Calculated properties

3C-SiC:NV⁻ with one back C at an applied strain of (−2, −2, 0)%
functional: PBE (216 sites)
zero-field splitting D: 1180 MHz
rhombic splitting E: 214 MHz
contact coupling a of ¹³C at C1: 57.6 MHz
dipolar coupling b of ¹³C at C1: 28.3 MHz

complex of NV⁻ and a side-position Si impurity in diamond at an applied strain of (+1, +1, +0.5)%
functional: PBE spin-spin tensor
zero-field splitting D: 2944 MHz
rhombic splitting E: 436 MHz